## [Ce(C2H4NO2)(H2O)7]²⁺ = [Ce(C2H4NO2)(OH)(H2O)5]⁺ + H2O + H⁺ (aqueous), ligand, in any protonation state: glycinate
PBE0-D3(BJ)/SMD//B3LYP-D4 with 12 explicit outer waters results
remark: the same calculation in ωB97M-V/SMD missed its lab check; the method's mean absolute error on like measurements is 2.2 log units
pK_a at 25 °C: 9.5

## gaseous Cr(PF3)2⁻, sextet, anion of: bis(trifluorophosphine)chromium
ωB97X-D3(BJ) results
zero-point vibrational energy: 0.519 eV

## gas-phase reaction Si(CH3)3(OCH3) + Si(NH2)4 → Si(CH3)3(NH2) + Si(NH2)3(OCH3), second reactant: a molecular model of an amino group; surface modeled: silicon nitride
CCSD(T)//ωB97X-D3(BJ) results
remark: not checked against measurements
enthalpy of reaction at 298 K: 3.4 kJ/mol

## conversion of adsorbed WOCl4 and adsorbed boron into adsorbed WOCl3 and adsorbed BCl on W(110)
RPBE//rev-vdW-DF2 results
remark: this method puts whole depositions too far uphill
reaction energy with each species adsorbed separately: -1.11 eV

## bare copper(111), reaction Cu(hfac)2 → Cu(hfac)* + hfac* (Cu(hfac)2 = bis(hexafluoroacetylacetonato)copper), surface cell area 1.48 nm²
RPBE//r2SCAN+rVV10 results
remark: not checked against measurements
energy of the adsorbed products relative to the separated reactants, with surface annealing: 0.56 eV

## a-TiO2 with a surface OH coverage of 4.1 per nm², tetrakis(dimethylamido)hafnium adsorbed on a full inhibitor layer of acetic acid (bound by AcOH + OH* → C2H3O2* + H2O; 4.1 per nm²), less one molecule per cell,, surface cell area 1.46 nm²
rev-vdW-DF2//r2SCAN+rVV10 results
remark: not checked against measurements; one patch of a glass that a learned potential made
molecular E_ads, negative for exothermic adsorption: -0.83 eV

## amorphous In-Ga-O with In:Ga = 3:1, Ga atom (bonded to 4 O at 1.86 to 1.97 Å), pristine, quenched model 2
r²SCAN results
remark: such values missed their lab check; a learned potential made the glass; the sign means little, as η is near 1
quadrupole interaction constant C_Q of the ⁷¹Ga nucleus: 29.9 MHz
asymmetry parameter of the nuclear quadrupole interaction: 0.97

## amorphous In-Ga-O with In:Ga = 1:1, Ga atom (bonded to 5 O at 1.88 to 2.09 Å) (the higher in coupling of 2 such), pristine, quenched model 1
r²SCAN results
remark: such values missed their lab check; a learned potential made the glass
quadrupole interaction constant C_Q of the ⁷¹Ga nucleus: -7.9 MHz
asymmetry parameter of the nuclear quadrupole interaction: 0.54